1. hexagonal YFe<sub>3</sub>GaBi intermetallic in No. 187, uniaxially strained by +3% along [1-100]: DFT (PBEsol) net magnetic moment μ 0.00 μB per atom
2. hexagonal strontium gallium phosphide SrGa<sub>2</sub>P<sub>2</sub> in No. 194: vdW-DF-C09 (remark: without LO-TO splitting) highest Γ-point phonon frequency 315 cm^-1
3. orthorhombic Cd<sub>2</sub>Zn<sub>3</sub>SeTe<sub>4</sub> in No. 44: Stillinger-Weber (force field) V/N 29.3 A^3/atom
4. HfTa2C3 in C2/m, +1.5% uniaxial strain along [010]: DFT (PBEsol) calculated band gap 0.00 eV